First-principles data

Calculations on WTi2VSe8 in Cmm2 with WC yield a net moment of 0.14 μB/atom.
Calculations on BiMn2SbO6 in R3 (ferromagnetic) with PBEsol yield a net moment of 0.80 μB/atom.
With HSE06, we obtain for MnTe in Fm-3m a net moment of 2.48 μB/atom.
Calculations on LiAlVO4 in Imma with r2SCAN yield a net moment of 0.00 μB/atom.